According to r2SCAN+rVV10, Hg2Mo3I7Br (#2) has a modulus of rigidity (G) of 6 GPa and an E of 15 GPa.
According to r2SCAN+D4, BN (#186) has a net magnetization of 0.0 Bohr magnetons per atom.
At the the study of doping limits (r2SCAN+rVV10, against HSE06's band edges) level, Ge3Te2Se (#164) shows an n-type doping limit below the CBM of 0.51 eV, a p-type pinning energy relative to the VBM of -0.78 eV and a lower of the n-type and p-type doping limits of -0.78 eV.
According to DFT (r2SCAN), Sn3Ge(PO4)4 (#4) has a net magnetization of 0.0 Bohr magnetons per atom.